Computed values

conversion of adsorbed CH₃C(O)CC(CH₃)O and adsorbed oxygen into adsorbed CH₃C(O)CC(CH₂)O and adsorbed OH on Mo(110) / r²SCAN+rVV10//rev-vdW-DF2 (remark: the same calculation in rev-vdW-DF2 missed its lab check) / energy barrier measured from the isolated adsorbed reactants: 1.26 eV
reaction Ru(Me-amd)* + O* → Ru* + CH3NC(CH3)(O)NCH3* on Ru(10-11), Me-amd: N,N'-dimethylacetamidinate / rev-vdW-DF2 (remark: this method missed its lab check) / energy barrier measured from the isolated adsorbed reactants: 2.28 eV